Simulation summary

1. rhombohedral In4SnGeS8 (R3m): r²SCAN+rVV10 elastic shear modulus 6.6 GPa, elastic modulus 19.1 GPa, lateral contraction ratio ν 0.45, mass per unit volume 4.45 g/cc, bulk modulus (K) 60.3 GPa, universal anisotropy 20
2. YMgIr2Ga2 (P-3m1): r2SCAN meta-GGA elastic shear modulus 61.0 GPa, elastic modulus 157 GPa, lateral contraction ratio ν 0.28, mass per unit volume 10 g/cc, bulk modulus (K) 114 GPa, universal anisotropy 1.0
3. Cs2RbLaF6 (P21/c): r2SCAN meta-GGA elastic shear modulus 9.2 GPa, elastic modulus 24.8 GPa, lateral contraction ratio ν 0.35, mass per unit volume 4.18 g/cc, bulk modulus (K) 28.3 GPa, universal anisotropy 0.48
4. Ru5Si3 (Pbam): r2SCAN meta-GGA elastic shear modulus 122 GPa, elastic modulus 318 GPa, lateral contraction ratio ν 0.30, mass per unit volume 9.52 g/cc, bulk modulus (K) 263 GPa, universal anisotropy 0.29
5. tetragonal LuTiSi (P4/nmm): r2SCAN meta-GGA elastic shear modulus 63.6 GPa, elastic modulus 158 GPa, lateral contraction ratio ν 0.24, mass per unit volume 7.14 g/cc, bulk modulus (K) 102 GPa, universal anisotropy 0.92
6. rhombohedral GaAl3O6 (R-3): r2SCAN meta-GGA elastic shear modulus 145 GPa, elastic modulus 366 GPa, lateral contraction ratio ν 0.26, mass per unit volume 4.66 g/cc, bulk modulus (K) 251 GPa, universal anisotropy 0.19
7. hexagonal Ta4AuSiC2 (P-6m2): r2SCAN meta-GGA elastic shear modulus 105 GPa, elastic modulus 273 GPa, lateral contraction ratio ν 0.31, mass per unit volume 14.2 g/cc, bulk modulus (K) 234 GPa, universal anisotropy 0.13
8. tetragonal Ni9Ga2Sn (P4/mmm): r2SCAN meta-GGA elastic shear modulus 89.5 GPa, elastic modulus 233 GPa, lateral contraction ratio ν 0.30, mass per unit volume 9.40 g/cc, bulk modulus (K) 196 GPa, universal anisotropy 0.79
9. TaFeB (P-62m): r2SCAN meta-GGA elastic shear modulus 187 GPa, elastic modulus 453 GPa, lateral contraction ratio ν 0.21, mass per unit volume 12.5 g/cc, bulk modulus (K) 263 GPa, universal anisotropy 0.18
10. HfRh2Cu (P4/mmm): r2SCAN meta-GGA elastic shear modulus 89.1 GPa, elastic modulus 234 GPa, lateral contraction ratio ν 0.31, mass per unit volume 12.8 g/cc, bulk modulus (K) 209 GPa, universal anisotropy 0.53
11. Nb3Se5Cl7 (P21/m): r²SCAN+rVV10 elastic shear modulus 12.5 GPa, elastic modulus 31.0 GPa, lateral contraction ratio ν 0.24, mass per unit volume 4.10 g/cc, bulk modulus (K) 16.5 GPa, universal anisotropy 3.3
12. orthorhombic Cu2GeSe3 (Imm2): r2SCAN meta-GGA elastic shear modulus 28.8 GPa, elastic modulus 75.6 GPa, lateral contraction ratio ν 0.31, mass per unit volume 5.60 g/cc, bulk modulus (K) 67.7 GPa, universal anisotropy 0.89 [observed: density 5.57 g/cm³]